According to r2SCAN+rVV10, CsAgBr2 (P4/nmm) has an energy above hull of 0.0 meV/atom, a cohesive energy of 2.98 eV/atom and a density of 4.80 g/cm³.